Formula  Space group  Method  Remark  E_f [eV atom⁻¹]
AgScTe2  R3m  r²SCAN  doubtful: it includes the strain energy of another functional's geometry  -0.94